Within HSE03, Cu2SiO4 (space group I-42d) (biaxial ε_∥ = +1.6%, (001) plane) is found to have a volume of 11.4 Å³ per atom. silicon (space group C2/m) (+4.5% biaxial strain parallel to (001), zero out-of-plane strain) was studied in DFT-HSE06, where its theoretical band gap equals 0.72 eV. When unstrained Si (diamond, Fd-3m) is measured, the band gap is 1.17 eV. Within DFT-r2SCAN, PdAgCu (space group P3m1) is found to have a resistivity from phonons at 300 K (in the basal plane) of 3.502 μΩ cm, a resistivity from phonons at 300 K (along c) of 3.532 μΩ cm, an electron-phonon coupling constant λ of 0.142 and an electrons' mean free path at 300 K of 29.37 nm. Within DFT-r2SCAN, V3Nb3Pt2 (space group R32) (constrained to the Ta3Nb3Pt2 lattice) is found to have a theoretical band gap of 0.00 eV. Co4AlIn2Ge (space group Pmmm) (+1.5% biaxial strain in the (001) plane) was studied in GAM, where its net moment equals 0.32 μB per atom. Sc2AlN3 (space group P-3m1) (+2.4% biaxial strain parallel to (0001), zero out-of-plane strain) was studied in MGGAC, where its theoretical smallest direct gap equals 2.562 eV. Within r²SCAN+D3(BJ)-ATM, 3R-tungsten diselenide is found to have a theoretical band gap of 1.21 eV. As measured, WSe2 (2H) has a band gap of 1.2 eV (indirect, bulk). Within DFT-r2SCAN, Ca3S2Se (space group P-3m1) (biaxial ε_∥ = -1.2%, (10-10) plane) is found to have a lowest optical phonon at the zone centre (negative if imaginary) of 114.4 cm⁻¹, a mean lattice thermal conductivity at 300 K of 11.66 W/(m K), a lattice thermal conductivity across the c axis at 300 K of 12.29 W/(m K), a lattice thermal conductivity along the c axis at 300 K of 10.43 W/(m K) and a mean lattice thermal conductivity at 300 K with a single isotope of each element of 12.39 W/(m K). La4Se3S3 (space group Pmc21) was studied in MACE-MPA-0+D3(BJ) (machine-learned potential), where its shear modulus (Hill average) equals 31.61 GPa, its Young's modulus (Hill average) equals 81.83 GPa, its highest zone-centre vibration of the computed cell equals 267.4 cm⁻¹, its energy of mixing from La2S3 and La2Se3 in the Pnma structure equals 11.88 meV/atom, its Poisson's ratio (Hill average) equals 0.294 and its longitudinal speed of sound in a polycrystal equals 4.357 km/s. Zn2Cd3Se2Te3 (space group Imm2) (under 2 GPa) was studied in DFT-PBEsol, where its volume equals 28.1 Å³ per atom. ZnSiN2 (space group R3m) was studied in PBE0, where its theoretical smallest direct gap equals 2.820 eV. Within r²SCAN+rVV10, ordered Sn0.5Ge0.5O (space group P4/nmm) (uniaxial [100] strain of +2%) is found to have a volume of 15.4 Å³ per atom. NiCuGa2 (space group I-4m2) was studied in DFT-HSE06, where its energy of formation equals -0.23 eV per atom. ZnSnPAs (space group I2_12_12_1) was studied in PET-MAD-S 1.6 (machine-learned potential), where its volume equals 24.0 Å³ per atom. Within DFT (LDA), Ge4SnC3 (space group P3m1) is found to have a volume of 15.0 Å³ per atom. TaCoNi (space group Imma) was studied in DFT (LDA), where its theoretical band gap equals 0.00 eV. Zr2SSeTe2 (space group Imm2) was studied in DFT-PBEsol, where its lattice constant a equals 3.656 Å, its lattice constant b equals 12.09 Å, its lattice constant c equals 7.585 Å, its density equals 5.433 g/cm³ and its mean distance to the nearest neighbour equals 2.657 Å. Within DFT-HSE06, Cs2Rb2K3NaS4 (space group Fmm2) is found to have a theoretical band gap of 3.19 eV. Within HSE06+BSE, strontium orthosilicate (space group I4/mmm) is found to have a refractive index at 589 nm with excitons of 2.001. When Sr2SiO4 (monoclinic, P21/c) is measured, the refractive index is 1.758 (at 589 nm, greatest principal value). ordered Sn0.25Si0.25Ge0.5 (space group Pmm2) (uniaxial [100] strain of -2.4%) was studied in DFT-PBEsol, where its volume equals 24.5 Å³ per atom. Within DFT-PBEsol, PdAg (space group Fd-3m) is found to have an electron-phonon coupling constant λ of 0.109 and an electrons' mean free path at 300 K of 28.78 nm. tin dioxide (space group Cc) was studied in DFT-HSE06, where its lattice constant a equals 5.767 Å, its lattice constant b equals 10.11 Å, its lattice constant c equals 9.619 Å, its density equals 3.572 g/cm³, its mean distance to the nearest neighbour equals 1.926 Å and its β of the conventional cell equals 90.94 °. Experimentally, SnO2 (P42/mnm) has a density of 6.95 g/cm³ (298 K). Within PET-OMAD-S (machine-learned potential), HfTi3P4 (space group Pm-3m) (remark: without LO-TO splitting) is found to have a top optical phonon of 414 cm⁻¹. Within rev-vdW-DF2, PdCuZn2 (space group P4/mmm) is found to have a density of states within about 0.2 eV of the Fermi level of 0.370 states/eV per atom and a mean Fermi velocity of 7.786 10⁵ m/s.